Computed values

[r²SCAN] ruthenium substituting for cobalt at the B20 CoSi(001)–O-terminated α-quartz SiO₂(0001) coincidence interface, most stable site, one solute atom per 1.54 nm², matched at 8:7 surface cells, rotated by 0°, SiO2 strained by 2.9% and 1.8% (remark: an idealized interface, with no sites tried inside the SiO2; the partner has distorted; r2SCAN probably overstates its magnetism; the host has moments that may be an artifact; the interface was relaxed in a higher electronic state): solute-to-nearest-Si distance for the Ru solute = 2.43 Å, solute-to-nearest-Co distance for the Ru solute = 2.67 Å, QTAIM charge of the Ru solute = -0.77 e, Hirshfeld magnetic moment of the Ru solute = 0.02 Bohr magnetons, volume of the Voronoi polyhedron around the Ru solute = 12.2 Å^3